Simulation summary

Calculations on ordered W0.5Mo0.5S1.25Se0.75 (P3m1) (+1.5% biaxial strain parallel to (0001)) with GFN1-xTB (tight binding) (remark: doubtful: it relaxed to a cell whose proportions differ from the given one's by over 8%) yield a strain-induced change in total energy of 4.822 meV/atom and an average in-plane stress (σxx + σyy)/2 (tensile > 0) of 2.774 GPa.
With SevenNet-l3i5+D3(BJ) (machine-learned potential), we obtain for HfSSe (P21/m) (+1.6% [001] uniaxial strain) a strain-induced change in total energy of 1.761 meV/atom and a σ_uniaxial (tensile > 0) of 1.546 GPa.
Calculations on beta-TaNO (-2.4% [001] uniaxial strain) with CHGNet 0.3.0 (machine-learned potential) yield a strain-induced change in total energy of 4.238 meV/atom and a σ_uniaxial (tensile > 0) of -4.744 GPa.
With PBE+D3(BJ), we obtain for ordered Sn0.75Ge0.25S0.5Se1.5 (P-3m1) (+1.6% biaxial strain parallel to (0001)) a strain-induced change in total energy of 4.461 meV/atom and an average in-plane stress (σxx + σyy)/2 (tensile > 0) of 1.810 GPa.
Calculations on Mg2LaTaO6 (R-3) (-2% biaxial strain in the (0001) plane) with MACE-MPA-0 (machine-learned potential) yield a strain-induced change in total energy of 10.83 meV/atom and an average in-plane stress (σxx + σyy)/2 (tensile > 0) of -6.701 GPa.
Calculations on Fe3Co7 (Amm2) (+2% biaxial strain in the (001) plane) with EAM (force field) yield a strain-induced change in total energy of 5.828 meV/atom and an average in-plane stress (σxx + σyy)/2 (tensile > 0) of 3.892 GPa.
Calculations on ZrSiO4 (P4/nbm) ([100]–[001] shear strain: +4.5%) with MACE-MPA-0+D3(BJ) (machine-learned potential) yield a strain-induced change in total energy of 5.852 meV/atom and a shear stress of 4.192 GPa.
Calculations on CoNiSi4 (P4/mmm) (-1% uniaxial strain along [001]) with PET-OMat-S (machine-learned potential) yield a strain-induced change in total energy of 0.347 meV/atom and a σ_uniaxial (tensile > 0) of -0.891 GPa.
Calculations on BaCdBiF (P4/nmm) (+2% uniaxial strain along [001]) with PET-MAD-S 1.6 (machine-learned potential) yield a strain-induced change in total energy of 0.768 meV/atom and a σ_uniaxial (tensile > 0) of 0.477 GPa.
Calculations on laffittite (AgHgAsS3) (-0.8% biaxial strain parallel to (010)) with r2SCAN meta-GGA yield a strain-induced change in total energy of 0.622 meV/atom and an average in-plane stress (σxx + σyy)/2 (tensile > 0) of -0.498 GPa.
With PET-OMat-S (machine-learned potential), we obtain for Nd2O2Se (P-3m1) (+1% biaxial strain parallel to (0001)) a strain-induced change in total energy of 2.203 meV/atom and an average in-plane stress (σxx + σyy)/2 (tensile > 0) of 1.749 GPa.
With DFT-LDA, we obtain for Sc3BSn (Pm-3m) (+2% [111] uniaxial strain, lateral dimensions fixed) a strain-induced change in total energy of 4.110 meV/atom and a σ_uniaxial (tensile > 0) of 3.452 GPa.
Calculations on Mg2TiGeO6 (R3) (+1.5% biaxial strain parallel to (0001)) with MACE-MPA-0 (machine-learned potential) yield a strain-induced change in total energy of 5.636 meV/atom and an average in-plane stress (σxx + σyy)/2 (tensile > 0) of 5.736 GPa.
With Stillinger-Weber (force field), we obtain for CdHg4S5 (R3m) (-2.4% biaxial strain in the (0001) plane) a strain-induced change in total energy of 11.01 meV/atom and an average in-plane stress (σxx + σyy)/2 (tensile > 0) of -2.997 GPa.
With MACE-MPA-0 (machine-learned potential), we obtain for ordered NbAs0.5P0.5 (Pc) (+1.5% [001] uniaxial strain) a strain-induced change in total energy of 2.457 meV/atom and a σ_uniaxial (tensile > 0) of 3.166 GPa.
With DFT-LDA, we obtain for MnP-type NiSi (Pnma) (-1% biaxial strain in the (010) plane) a strain-induced change in total energy of 1.325 meV/atom and an average in-plane stress (σxx + σyy)/2 (tensile > 0) of -2.035 GPa.
Calculations on Na2MgGeO4 (C2/m) (+1.5% biaxial strain parallel to (001)) with DFT (PBEsol) yield a strain-induced change in total energy of 3.210 meV/atom and an average in-plane stress (σxx + σyy)/2 (tensile > 0) of 3.542 GPa.
With GFN1-xTB (tight binding), we obtain for InGa4P3As2 (R3m) (+2% biaxial strain in the (10-10) plane) a strain-induced change in total energy of 7.128 meV/atom and an average in-plane stress (σxx + σyy)/2 (tensile > 0) of 2.381 GPa.
Calculations on Sr3Hf2SnO9 (P4/mmm) ([110]–[001] shear strain: +5.4%) with PET-MAD-S 1.6+D3(BJ) (machine-learned potential) yield a strain-induced change in total energy of 10.77 meV/atom and a shear stress of 4.673 GPa.
Calculations on ordered Hf0.125Ti0.875N (P2/m) (-1.5% biaxial strain in (100), no Poisson relaxation) with GFN1-xTB (tight binding) yield a strain-induced change in total energy of 6.161 meV/atom and an average in-plane stress (σxx + σyy)/2 (tensile > 0) of -8.562 GPa.
Calculations on MgZnO2 (P3m1) (-1.5% uniaxial strain along [0001]) with PET-MAD-S 1.6 (machine-learned potential) yield a strain-induced change in total energy of 0.775 meV/atom and a σ_uniaxial (tensile > 0) of -1.382 GPa.
With PET-OMat-S (machine-learned potential), we obtain for ordered Hg0.5Zn0.5Al3 (P4/mmm) (-1.2% biaxial strain parallel to (110)) a strain-induced change in total energy of 0.593 meV/atom and an average in-plane stress (σxx + σyy)/2 (tensile > 0) of -0.486 GPa.
With r2SCAN meta-GGA, we obtain for stannite Cu2ZnSnSe4 (+1.6% [100] uniaxial strain, lateral dimensions fixed) a strain-induced change in total energy of 1.448 meV/atom and a σ_uniaxial (tensile > 0) of 1.340 GPa.
Calculations on Hf3Nb2O10 (I4/mmm) (+2.4% biaxial strain parallel to (001)) with DFT (PBEsol) (remark: doubtful: two programs disagree under PBEsol) yield a strain-induced change in total energy of 21.61 meV/atom.
Calculations on ordered Hg0.25Zn0.75S (P-4m2) (+1.2% biaxial strain parallel to (001)) with Stillinger-Weber (force field) yield a strain-induced change in total energy of 1.768 meV/atom and an average in-plane stress (σxx + σyy)/2 (tensile > 0) of 1.158 GPa.
With PET-OMat-S (machine-learned potential), we obtain for TaP (P-6m2) (+2.4% biaxial strain parallel to (0001)) a strain-induced change in total energy of 17.85 meV/atom and an average in-plane stress (σxx + σyy)/2 (tensile > 0) of 7.239 GPa.
With PET-MAD-S 1.6 (machine-learned potential), we obtain for Na2CuP (Cmcm) (+2.4% uniaxial strain along [100]) a strain-induced change in total energy of 2.619 meV/atom and a σ_uniaxial (tensile > 0) of 1.729 GPa.
Calculations on a 2D form of C (uniaxially strained by +1.5% along a shortest lattice vector) with GFN1-xTB (tight binding) yield a strain-induced change in total energy of 6.196 meV/atom and a uniaxial membrane stress (negative in compression) of 5.018 N/m.
With DFT (PBEsol), we obtain for zinc-blende CdS (F-43m) (-1.5% biaxial strain in the (110) plane, other dimensions held) a strain-induced change in total energy of 5.710 meV/atom and an average in-plane stress (σxx + σyy)/2 (tensile > 0) of -2.200 GPa.
With GFN1-xTB (tight binding), we obtain for Ti2CN (P4/mmm) (+1% biaxial strain parallel to (001)) a strain-induced change in total energy of 2.846 meV/atom and an average in-plane stress (σxx + σyy)/2 (tensile > 0) of 4.412 GPa.
With SevenNet-0+D3(BJ) (machine-learned potential), we obtain for ordered Ga0.8Al0.2P0.2As0.8 (R3m) (-1% biaxial strain parallel to (0001)) a strain-induced change in total energy of 1.761 meV/atom and an average in-plane stress (σxx + σyy)/2 (tensile > 0) of -1.268 GPa.
Calculations on Nb6Zn7 (R-3m) (-4.5% biaxial strain in (0001), no Poisson relaxation) with SevenNet-0 (machine-learned potential) yield a strain-induced change in total energy of 71.82 meV/atom and an average in-plane stress (σxx + σyy)/2 (tensile > 0) of -18.27 GPa.